Computed values

| formula | symmetry | case | functional | remark | result | expt. |
|---|---|---|---|---|---|---|
| Na2CrO4 | I-42m | neutral Cr vacancy, 28-atom cell | r²SCAN | - | avg. 1NN radial relaxation around the defect (+ outward, − inward) -0.499 Å; maximum host-atom displacement Δr_max 0.778 Å | - |
| Al6C3N2 | R-3m | Re_Al (next to 1 N), 1 in 24 | r2SCAN+D3(BJ) | - | calculated maximum gap around the Fermi energy 0.373 eV; calculated electronic gap between occupied and empty levels 0.000 eV | - |
| Nb2O5 | C2/m | - | GW (G0W0 from r2SCAN) | doubtful: a label or description may not fit the structure that was computed | calculated maximum gap around the Fermi energy 4.353 eV; calculated electronic gap between occupied and empty levels 4.353 eV | Nb2O5 (phase not stated): band gap 3.4 eV (n-type) |
| ScTiCo2 | P4/mmm | (110) surface plane, 6.3 Å film | LDA | - | workfunction 4.19 eV | - |
| L10 NiFe | P4/mmm | Cd_Fe, 1 in 16 | r²SCAN | doubtful: it includes the strain energy of another functional's geometry | substitution energy 1.28 eV | - |
| BaCoSi | P4/nmm | - | PBEsol+DMFT | - | maximum PM-phase persistent d-shell moment 0.096 Bohr magnetons; maximum equal-time d-shell moment 1.350 Bohr magnetons | - |
| TiMo2S3Se3 | Cm | isolated sheet, 2 layers | LDA | doubtful | ionization energy 6.07 eV | - |
| W4S7Te | Pm | I_S (site 6 of 7), 1 in 28 | HSE06+D3(BJ) | - | substitution energy 2.66 eV | - |
| HfPtAl | P-62m | - | MS2 | - | V/N 17.1 Å³ per atom | - |
| Mn2Rh3Ge | P-3m1 | (11-20) surface plane, 6.4 Å film | r²SCAN | - | surface energy per unit area 1.88 J m⁻² | - |
| Cd2HgZn3S6 | P3m1 | Cl_S (next to 1 Hg and 3 Zn), 1 in 18 | r2SCAN+D3(BJ)-ATM | doubtful: it includes the strain energy of another functional's geometry | substitution energy 1.13 eV | - |
| Ni2GaO4 | I41/amd | Ge_Ga, 1 in 4 | LDA | - | DOS within ~0.4 eV of EF 0.603 states/eV per atom; spin polarisation near the Fermi level 32.49 %; net spin magnetic moment per cell 13.16 Bohr magnetons; largest local spin magnetic moment μ_spin 1.278 Bohr magnetons | - |
| Pt3Cu2 | P-3m1 | - | GGA-PBEsol | - | elastic constant C33 358.6 GPa; elastic constant C44 45.31 GPa; isotropic Poisson ratio (VRH) 0.352; longitudinal wave speed cL in a polycrystal 4.478 km s⁻¹; transverse sound velocity vt of the polycrystalline aggregate 2.138 km s⁻¹; elastic Debye temperature θD 298.7 K | - |
| Ru2CoNi | R-3m | (11-20) surface plane, 7.8 Å film | GGA-PBEsol | - | DOS within ~0.2 eV of EF 1.531 states/eV per atom; spin polarisation near the Fermi level -5.27 %; largest local spin magnetic moment μ_spin 1.587 Bohr magnetons | - |
| RaAgSF | P4/nmm | - | TASK | - | direction-averaged hole mass mh (harmonic mean) 1.027 m₀ | - |
| CaGa4O7 | C2/c | Hg_Ga (site 2 of 2), 1 in 8 | r²SCAN | - | net spin magnetic moment per cell 1 Bohr magnetons; largest local spin magnetic moment μ_spin 0.509 Bohr magnetons | - |
| Mg6ZnHgSe6Te2 | Cm | - | HSE | - | D_calc 4.242 g/cm³; ⟨dNN⟩ 2.573 Å; unit-cell parameter a 13.94 Å; length of lattice vector b 8.630 Å; c-axis length 10.18 Å; lattice parameter β (conventional cell) 133.1 degrees | - |
| ZnAlAsS | R3m | (11-20) surface, 7.8 Å film | GGA-PBEsol | - | ionization energy 5.70 eV | - |
| Cd3Zn2S5 | - | slab model of the (100) surface, about 8 Å thick ({110} on the underlying cubic axes), with O for the outermost S | sX-LDA | - | ionization energy 6.24 eV | - |
| Pb4SSe2Te | P2/m | I_Te, 1 in 4 | r²SCAN | - | calculated maximum gap around the Fermi energy 0.586 eV; calculated electronic gap between occupied and empty levels 0.000 eV | - |
| Y4AuAsSe2 | P2/m | neutral Au vacancy, 32-atom cell | GGA-PBEsol | - | DOS within ~0.4 eV of EF 0.507 states/eV per atom | - |
| MgZnBi | C2/m | isolated sheet, 2 layers | LDA | - | DOS within ~0.2 eV of EF 0.268 states/eV per atom | - |
| Ni3InSnS2 | R-3m | - | PBEsol+DMFT | - | maximum PM-phase persistent d-shell moment 0.051 Bohr magnetons; maximum equal-time d-shell moment 0.982 Bohr magnetons | - |
| FePt2 | I4/mmm | (001) surface, 22.6 Å film | GGA-PBEsol | - | ⟨dNN⟩ 2.611 Å; slab thickness d between the centres of the outermost atoms 20.44 Å; shortest interatomic distance d_min 2.584 Å | - |
| β-Ta2N | - | (11-20) surface plane, 5.3 Å film | r2SCAN+SOC | - | workfunction 3.93 eV | - |
| IrInO4 | P2/c | V_Ir (q = 0), 24-atom cell, from the pure elements | rev-vdW-DF2 | doubtful: it includes the strain energy of another functional's geometry | energy of formation 5.80 eV | - |
| SrMg2Al2N4 | Cm | - | GGA-PBEsol | - | median energy of optical excitations 6.683 eV | - |
| MgZn3Si2O8 | Imm2 | V_O (q = 0) (next to 1 Mg, 1 Si and 2 Zn), 28-atom cell | DD-r2SCANH | - | calculated maximum gap around the Fermi energy 3.553 eV; calculated electronic gap between occupied and empty levels 3.553 eV | - |
| CaScTaIr2 | - | (100) film, about 9 Å thick, with Cu for the outermost Ir | LDA | doubtful | workfunction 2.80 eV | - |
| K2AgVS4 | Fddd | (010) surface, 6.4 Å film | HISS | - | calculated smallest direct gap 2.768 eV | - |
| MgLaZnIn2 | I-4m2 | (100) surface plane, 9.0 Å film | HSE | - | DOS within ~0.2 eV of EF 0.529 states/eV per atom | - |
| Cd4HgSe2Te3 | R3m | (010) surface plane, 6.7 Å film | PBEsol+D3(BJ) | - | calculated band-gap energy 1.46 eV | - |